{"formula": "bare W(110) vs. monoclinic ZrO2(-111) hydroxylated to 4.5 nm⁻² bridging OH", "case": "initial uptake of tetrakis(dimethylamido)hafnium after the inhibitor bis(dimethylamino)dimethylsilane (100 Pa; a layer with a one-molecule gap in each cell wherever it stays), precursor at 10 Pa", "xc": "transition-state theory on r2SCAN+rVV10 (no better than guessing on published processes)", "remark": "this method missed its lab check on sticking probabilities; first steps on ideal surfaces, not a film's selectivity; this approach missed its lab check on selectivity; uptake on W(110) may be too high", "log10 of the uptake selectivity for W(110) over ZrO2 (ratio of rates) at 150 °C": 0.0, "log10 of the uptake selectivity for W(110) over ZrO2 (ratio of rates) at 250 °C": 0.0}